Simulation summary

tetragonal NaRh2Sb2 (#139) by r²SCAN -> ΔH_f -0.46 eV per atom
rhombohedral K2TlH3S3 (#146) by r²SCAN -> ΔH_f -0.70 eV per atom
rhombohedral FeCr3S6 (#146) by PBEsol -> ΔH_f -0.62 eV per atom
KAlTiO4 (P63) by r²SCAN -> ΔH_f -3.06 eV per atom
tetragonal BiCuF6 (#84) by r²SCAN -> ΔH_f -2.09 eV per atom
rhombohedral K2CaSc2S5 (#160) by r2SCAN+rVV10 -> ΔH_f -2.08 eV per atom
rhombohedral NaGdS2 (#166) by PBE -> ΔH_f -1.86 eV per atom
Tl3ScF6 (C2/m), no spin by r²SCAN -> ΔH_f -2.86 eV per atom